YInGa2O6 [R3]; MACE-MPA-0 (machine-learned potential) (remark: without LO-TO splitting); highest zone-center phonon 604 cm⁻¹
Sr2PbSnO6 [I4/m]; DFT (PBEsol) (remark: doubtful); hole mass (harmonic mean over directions) 2.573 m_e
SiGe3O8 [Immm]; DFT (PBE); lattice constant a 5.710 Å; lattice constant b 6.244 Å; lattice constant c 6.267 Å; density 5.559 g/cm³; mean distance to the nearest neighbour 1.846 Å; shortest distance from O to its first shell of neighbours 1.797 Å
InAlO3 [R3c], biaxially strained by +2% in the (0001) plane, cell otherwise fixed; DFT (PBEsol); electron effective mass 0.26 electron masses
TiO2 [Pnma]; SevenNet-l3i5 (machine-learned potential); energy relative to the Pbca structure -5.61 meV/atom
Li2VOsO6 [R3]; LAK; density of states within about 0.2 eV of the Fermi level 0.546 states/eV per atom
HfTi7Si8 [Pm]; r2SCAN meta-GGA (remark: doubtful: it includes the strain energy of another functional's geometry); formation energy -0.8 eV per atom
Cd2Zn2Se3Te [Pm]; Stillinger-Weber (force field); volume 27 Å³ per atom
magnesium bromide (MgBr2), freestanding sheet; DFT (PBEsol); ionization energy 7.2 eV
Ca2TiGeO6 [R3]; DFT (PBE) (remark: doubtful); electron effective mass 1.71 electron masses
calcium titanate (CaTiO3) [P4mm]; DFT (PBEsol); static dielectric constant 49; vs measured: CaTiO3 (Pnma): static permittivity = 170 (ceramic, approximate)
Ga2Al3As4P [R3m]; GFN1-xTB (tight binding); elastic constant C44 26.77 GPa